First-principles data

r2SCAN meta-GGA gives tetragonal Ba3NiO5 (space group I4/mcm) a degree of elongation of the equilibrium particle shape of 1.24, an equilibrium crystal shape (ECS) flatness of 1, an area fraction of the dominant facet family in the Wulff shape of 63 %, a ⟨γ⟩_Wulff of 0.662 J/m2, a formation energy of a 5-nanometer particle of -2.149 eV/atom and a sphericity of the equilibrium crystal shape of 0.92. DD-RSH-CAM with spin-orbit coupling predicts that Ga8Te12S3 (space group C2/c) has a computed Eg of 1.10 eV. r2SCAN meta-GGA predicts that monoclinic Li2Ag4In3 (space group C2/m) has a crystal density of 7.82 g/cm³, a decomposition energy (negative if stable) of 25 meV per atom, a cohesive energy Ec of 2.61 eV/atom and a total density of states (TDOS) at EF of 0.25 per eV per atom. r2SCAN meta-GGA gives the (001) tetragonal Mn5Sn7 surface (space group I4mm) a γ_surf of 0.71 J/m2. r2SCAN+rVV10 gives trigonal CaCu2S2 (space group P-3m1) a crystal density of 4.56 g/cm³, a decomposition energy (negative if stable) of 15 meV per atom and a cohesive energy Ec of 4.43 eV/atom. r2SCAN meta-GGA gives the (010) orthorhombic ZrSn2O6 surface (space group Pbcn) a γ_surf of 1.51 J/m2. DD-r2SCANH with spin-orbit coupling gives trigonal Ti2SnO6 (space group P-31m) an excess of the smallest direct bandgap over the fundamental bandgap at the DD-r2SCANH level of 0.48 eV. DFT-LDA predicts that the (114) surface of TiNb7 (space group I4/mmm) has a γ_surf of 2.33 J/m2. r2SCAN meta-GGA gives G-phase Mg6Ni16Ge7 a volume of 12.9 A^3/atom. r2SCAN+rVV10 predicts that trigonal Li2ZnGe3 (space group P3m1) has a volume of 16.8 A^3/atom. r2SCAN+U+rVV10 predicts that Hf2WO6 (space group C2/m) has a computed Eg of 1.68 eV. RPBE gives LaNb2Ge2 (space group I4/mmm) (remark: −0.97 eV on another face) a DFT (RPBE) adsorption energy for N* of -1.17 eV.